Simulation summary

r2SCAN ΔSCF on HSE06 geometries predicts that an O atom (bonded to 3 Al at 1.76 to 1.89 Å; 2.7 Å from the defect's centre; 2.4 Å into the amorphous Al2O3 from the interface) at an O vacancy (charge +2; 2.0 Å into the amorphous Al2O3 from the interface) in a stack of amorphous Al2O3 film on amorphous InGaZnO4 (remark: atoms' shifts narrowly missed their lab check; one small model of the interface; includes a wider rearrangement of the stack) has an oxygen 1s binding energy minus its average over the interior of the amorphous Al2O3 lacking the defect of -0.04 eV.
r2SCAN ΔSCF predicts that an O atom (neighbours Zn at 1.98 Å (which has 4 O), Zn at 2.09 Å (4 O), In at 2.10 Å (4 O), Zn at 2.13 Å (3 O); 2.38 Å from the defect) at an O vacancy with one H 2.5 Å away (charge -1; as H on metal; the missing O was bonded to 1 In and 3 Zn; the metals nearest to the vacant site are In at 1.6 Å, Zn at 1.8 Å, Zn at 1.8 Å, Zn at 2.1 Å and In at 3.4 Å) in amorphous ternary oxide containing indium and zinc in a mole ratio of 1 to 2 (remark: not checked against measurements; a learned potential made the glass; it may ionize in a larger cell; metals trap two of the electrons, and in HSE06 such forms are almost never as stable as charge +1; without the cell's charged background, about 0.2 eV higher per unit of positive charge) has an O 1s core-level shift (CLS) from the mean O binding energy in the pristine film of 0.06 eV.
LAK ΔSCF on r2SCAN geometries predicts that an O atom (neighbours Ga at 1.83 Å (which has 4 O), In at 2.11 Å (6 O), In at 2.19 Å (6 O)) in amorphous oxide with a metal composition of In:Ga:Zn = 2:3:1 (defect-free, quenched sample 3) (remark: not checked against measurements; a learned potential made the glass) has an O 1s core-level shift (CLS) from the mean O binding energy in the pristine film of -0.60 eV.
PBEsol ΔSCF on r2SCAN+rVV10 geometries predicts that an O atom (bonded to H and C; accepting an H bond from N, donating an H bond to O) of intact adsorbed hexafluoroacetylacetone (enol) on TiN(111) with a full NH adlayer extending the nitrogen sublattice (coverage 1.08 per nm²) (remark: not checked against measurements; an idealized termination; a bond of the surface opens) has a core-level O 1s binding-energy shift (relative to O bonded to H and C in gaseous Hhfac, after adding the adsorbate-free surface's work function) of -4.38 eV.
LAK ΔSCF on r2SCAN geometries gives an O atom (bonded to 1 Ti at 1.97 Å and 2 Zr at 2.09 to 2.10 Å; 0.4 Å from the defect's centre; 2.0 Å into the amorphous ZrO2 from the electrode's outer plane) at an O vacancy (2.0 Å into the amorphous ZrO2 from the electrode's outer plane) in a stack of amorphous ZrO2 film with TiN(001) top and bottom electrodes and 5.2 × 10¹⁴ cm⁻² of extra oxygen (remark: atoms' shifts narrowly missed their lab check; one small model of the interface; includes a wider rearrangement of the stack; atoms move off their sites; the defect has rebonded away from its first site; the shift's zero is unsure by a few tenths of an eV) an O 1s core-level shift relative to the mean binding energy 3 to 5.5 Å from the metal in defect-free amorphous ZrO2 of 0.48 eV.
HSE06 ΔSCF on r2SCAN geometries predicts that an O atom (neighbours Ga at 1.82 Å (which has 4 O), In at 2.08 Å (6 O), In at 2.13 Å (5 O)) in amorphous oxide with a metal composition of In:Ga:Zn = 3:1:1 (defect-free, quenched sample 6) (remark: not checked against measurements; a learned potential made the glass) has an O 1s core-level shift (CLS) from the mean O binding energy in the pristine film of -0.05 eV.
r2SCAN ΔSCF on HSE06 geometries predicts that an O atom (bonded to 3 Al at 1.79 to 1.93 Å; 2.5 Å from the defect's centre; 4.6 Å into the amorphous Al2O3 from the interface) at an O vacancy (charge 0; 4.3 Å into the amorphous Al2O3 from the interface) in a stack of Al2O3 on Si(001) (remark: atoms' shifts narrowly missed their lab check; one small model of the interface) has an O 1s CLS vs. the same atom with the defect absent of 0.07 eV.
HSE06 ΔSCF on r2SCAN geometries predicts that an O atom (neighbours Ga at 1.92 Å (which has 5 O), In at 2.13 Å (6 O), In at 2.20 Å (5 O); 3.28 Å from the defect) at an O vacancy holding one H (charge -1; as H on metal; the missing O was bonded to 2 In and 2 Ga; nearest metals In at 1.8 Å, Ga at 2.0 Å, In at 2.1 Å, Ga at 2.5 Å and Ga at 3.7 Å) in amorphous In-Ga oxide (In:Ga = 1:2) (remark: not checked against measurements; a learned potential made the glass; metals trap two of the electrons, and in HSE06 such forms are almost never as stable as charge +1; without the cell's charged background, about 0.2 eV higher per unit of positive charge) has an O 1s core-level shift (CLS) from the mean O binding energy in the pristine film of -1.06 eV.
r2SCAN ΔSCF on HSE06 geometries predicts that an O atom (bonded to 2 Si at 1.60 to 1.61 Å with an angle of 148°; 4.8 Å from the defect's centre; 2.5 Å into the amorphous SiO2 from the interface) at an O vacancy (charge 0; 5.4 Å into the amorphous SiO2 from the interface) in a stack of SiO2/4H-SiC(1-100) (remark: atoms' shifts narrowly missed their lab check; one small model of the interface) has an O 1s CLS vs. the same atom with the defect absent of -0.06 eV.
PBEsol ΔSCF on HSE06 geometries gives an O atom (bonded to 1 H at 1.00 Å, 1 Hf at 2.22 Å and 2 In at 2.31 to 2.35 Å; bonded to the added H; 0.7 Å into the amorphous In2O3 from the interface) at interstitial H (charge +1; 1.0 Å into the amorphous In2O3 from the interface) in a stack of amorphous HfO2 film on amorphous In2O3 (remark: atoms' shifts narrowly missed their lab check; one small model of the interface) an O 1s CLS vs. the same atom with the defect absent of 1.58 eV, a contribution of initial-state effects to the oxygen 1s XPS shift compared with the same atom without the defect of 0.99 eV and a core-hole screening contribution to the O 1s shift with respect to the same atom in the absence of the defect of 0.59 eV.
HSE06 ΔSCF on r2SCAN geometries gives an O atom (neighbours Ga at 1.84 Å (which has 3 O), Ga at 1.87 Å (4 O), Zn at 2.09 Å (4 O); 2.07 Å from the defect) at an O vacancy holding one H (charge +1; as H on metal; the missing O was bonded to 2 Ga and 1 Zn; nearest metals Ga at 1.5 Å, Ga at 2.1 Å, Zn at 2.3 Å, Ga at 3.3 Å and Ga at 3.4 Å) in amorphous ternary oxide containing gallium and zinc in a mole ratio of 1 to 1 (remark: not checked against measurements; a learned potential made the glass; without the cell's charged background, about 0.2 eV higher per unit of positive charge) an O 1s core-level shift (CLS) from the mean O binding energy in the pristine film of 0.08 eV.
r2SCAN ΔSCF on r2SCAN+rVV10 geometries predicts that an O atom (bonded to 2 Si of the surface) of reacted MoOCl4 (split into Cl4Mo (on H) and O (on Si)) on Si(100)-(2×1):H with H–Si–Si–H dimers (coverage 0.85 per nm²) (remark: not checked against measurements; other products may be lower) has an EB(O 1s) − EB(O 1s, O bonded to Mo in MoOCl4 gas) of -3.06 eV, an O 1s BE shift, initial-state part (reference: O bonded to Mo in gas-phase MoOCl4) of -2.39 eV and a screening contribution to the O 1s binding energy shift with respect to O bound to Mo in gaseous MoOCl4 of -0.67 eV.
r2SCAN ΔSCF gives the O atom (of those within 4 Å) whose 1s level changes most at an O vacancy (charge 0) in amorphous ternary oxide containing gallium and zinc in a mole ratio of 5 to 1 (remark: not checked against measurements; a learned potential made the glass; some sites include a lasting rearrangement of the glass) an average O 1s chemical shift from the mean oxygen binding energy in the defect-free film (32 sites) of -0.38 eV, an O 1s core-level shift (CLS) from the mean O 1s BE of the defect-free film, minimum across 32 sites of -1.35 eV, an O 1s chemical shift with respect to the average O 1s binding energy in the defect-free film, highest of 32 sites of 0.45 eV, a dispersion (1 s.d.) of oxygen 1s core-level shifts among 32 sites of 0.52 eV, an average O 1s chemical shift for oxygen bonded to 2 Ga (3 sites, relative to the mean oxygen binding energy in the defect-free film) of -0.98 eV and an average O 1s BE shift for the 14 sites with 2 Ga and 1 Zn nearest neighbors (vs. the O mean in the defect-free film) of -0.29 eV.
r2SCAN ΔSCF on r2SCAN+rVV10 geometries predicts that an O atom (in C2H6GaO; bonded to H and Ga; accepting an H bond from O) of the adsorbed product of the step O-GaEt2* + H2O → O-GaEt(OH)* + C2H6 (earlier: GaEt3 binds at O-H and loses Et as C2H6) on hydroxylated bixbyite In2O3(111) surface with 3.4 bridging OH groups per nm² (coverage 0.56 per nm²) (remark: not checked against measurements; the product may have lower forms) has an O 1s core-level shift with respect to O bound to 2 H atoms in gaseous H2O of -3.87 eV, an initial-state contribution to the O 1s core-level shift relative to O bonded to 2 H in gas-phase H2O of -1.00 eV and a final-state component ΔE_final of the O 1s shift from O bonded to 2 H in H2O gas of -2.87 eV.
r2SCAN ΔSCF gives an O atom (bonded to 3 Hf at 2.07 to 2.16 Å; 4.0 Å from the defect's centre; 4.4 Å into the monoclinic HfO2(010) from the electrode's outer plane) at C on O's site (1.4 Å outside the electrode's outer plane) in a stack of monoclinic HfO2(010) between W(110) electrodes (remark: atoms' shifts narrowly missed their lab check; one small model of the interface; atoms move off their sites) an O 1s CLS vs. the same atom with the defect absent of -0.12 eV.
HSE06 ΔSCF on r2SCAN geometries predicts that an O atom (of a hydroxyl; neighbours Ga at 1.89 Å (which has 4 O), Zn at 2.03 Å (4 O), Zn at 2.13 Å (5 O); H at 1.018 Å; 1.02 Å from the defect) at interstitial H (charge +1; as a hydroxyl; nearest metals Ga at 2.2 Å, Zn at 2.4 Å, Zn at 2.4 Å, Zn at 2.5 Å and In at 2.7 Å) in a-InGaZnO4 (cooling rate 3 K/ps) (remark: a learned potential made the glass; without the cell's charged background, about 0.2 eV higher per unit of positive charge) has an O 1s core-level shift (CLS) from the mean O binding energy in the pristine film of 1.05 eV.